DFT results

GGA-PBE run on CoNiSi2 [Pmn21], (010) face, film thickness 10.4 Å finished: surface energy = 2.6 J/m2
PET-OMAD-S (machine-learned potential) run on wurtzite BN, (10-10) face, film thickness 8.8 Å finished: surface energy = 2.3 J/m2
GGA-PBE run on Li2PdAl [F-43m], neutral antisite Pd on the Al sublattice (Pd_Al), 32-atom supercell finished: mean outward shift of the defect site's first shell of neighbours = 0.012 Å, largest shift of a host atom = 0.119 Å
GGA-PBE run on HfZrC2 [R-3m], under +1% of biaxial strain in the (0001) plane ({111} on the underlying cubic axes) finished: density of states within about 0.4 eV of the Fermi level = 0.157 states/eV per atom
GGA-PBEsol run on chalcopyrite CdSiAs2, (110) face, film thickness 4.2 Å (remark: doubtful: it includes the strain energy of another functional's geometry) finished: surface energy = 0.5 J/m2
GGA-PBEsol run on MoCo2B4 [Immm], (001) surface, 18.5 Å film finished: mean distance to the nearest neighbour = 1.925 Å, distance between the film's outermost nuclei = 16.78 Å, shortest distance between two atoms = 1.782 Å
DFT-LDA run on Ba4SnPbO8 [Cmmm] finished: calculated band gap = 1.8 eV
GLLB-SC run on MoSeTe [P-3m1], ultrathin sheet, 3-layer stack finished: mean electron mass = 0.58 m_e
DFT-LDA run on Ge3Si [P63mc], (10-10) face, 6.8 Å thick hydrogen-passivated film finished: distance between the film's outermost nuclei other than H = 5.625 Å, shortest distance between two atoms other than H = 2.371 Å
GGA-PBE run on SrHfSb2Te2 [P4mm], neutral antisite Te on the Sb sublattice (Te_Sb), 24-atom host supercell, chemical potentials taken from the elemental phases finished: defect formation energy = 0.0 eV
MACE-MPA-0 (machine-learned potential) run on Ti3CN2 [P-3m1], neutral Ti vacancy (V_Ti) (next to 3 C and 3 N), 24-atom host supercell, chemical potentials taken from the elemental phases finished: defect formation energy = 5.3 eV
GGA-PBEsol run on ScInN2 [P3m1] (remark: without LO-TO splitting) finished: top optical phonon = 560 cm-1
GGA-PBEsol run on Mg3ZnO4 [Pm-3m] finished: highest zone-centre vibration of the computed cell = 511.7 cm⁻¹, energy of mixing from ZnO and MgO in the Fm-3m structure = -6.373 meV/atom
DFT-LDA run on TiNbO4 [P-421m], (100) face, film thickness 7.0 Å finished: calculated band gap = 0.0 eV
GGA-PBEsol run on alpha-GdC2, (110) face, film thickness 5.2 Å (remark: not the ground state) finished: work function = 2.6 eV
HSE06 hybrid DFT run on GeSe, Te at the Se position (Te_Se) in a sheet, 1 out of 18 finished: electron affinity = 3.2 eV
MS2 run on PtPdSe2S2, ultrathin sheet (remark: doubtful) finished: electron affinity = 4.2 eV
HSE06@PBE run on epsilon-GaTe finished: calculated band gap = 0.8 eV; vs experimental value: GaTe (monoclinic, C2/m): band gap = 1.7 eV
PBE+D3(BJ) run on GeP [C2/m], sheet, 1 layer (remark: doubtful: the result may owe much to the strain of another method's geometry) finished: ionization energy = 5.5 eV
RPBE+D3 run on Mg2SSe [R-3m], Br at the S position (Br_S), 1 out of 8 finished: calculated widest gap near the Fermi level = 2.008 eV, calculated gap between filled and empty levels = 0.000 eV
WC run on KLiSnN2 [P-4m2] finished: energy of formation = -0.1 eV/atom
r2SCAN meta-GGA run on NiP2, film, in (001) orientation,, thickness ~14 Å, S replacing the outermost P atoms finished: calculated band gap = 0.0 eV
rSCAN run on Li6VBr4Cl4 [I4/mmm] finished: largest spin moment on one atom = 2.652 μB
r2SCAN+D3(BJ) run on HfTiSe4 [P-3m1], neutral O interstitial defect (O_i), 24-atom supercell finished: largest shift of a host atom = 1.058 Å
PET-OMat-S (machine-learned potential) run on GdCo3Ni2 [P6/mmm] finished: elastic Debye temperature = 352.3 K
r2SCAN+rVV10 run on PbSnSe2Te [R3m], ultrathin sheet, 1 monolayer finished: energy of formation = -0.3 eV/atom
GGA-PBE run on Ga2Al3P3As2 [R3m] finished: volume = 22 Å³/atom
GGA-PBE run on GaAl3P3As [Pmm2], neutral antisite Al on the P sublattice (Al_P) (site 3 of 3), 32-atom supercell finished: mean outward shift of the defect site's first shell of neighbours = 0.156 Å, largest shift of a host atom = 0.193 Å
GGA-PBE run on zincblende GaP finished: calculated widest gap near the Fermi level = 1.654 eV, calculated gap between filled and empty levels = 1.654 eV; vs experimental value: band gap = 2.24 eV (p-type)
GGA-PBE run on HfPd2 [I4/mmm], neutral Hf vacancy (V_Hf), +2.4% biaxial strain in the (001) plane, 27-atom supercell finished: density of states within about 0.4 eV of the Fermi level = 0.619 states/eV per atom
DFT-LDA run on TiGe2O6 [C2], (001) face, film thickness 11.6 Å finished: electron affinity = 5.1 eV
PBE+D3(BJ) run on BiSbTe3 [P21/m] finished: energy of formation = -0.2 eV/atom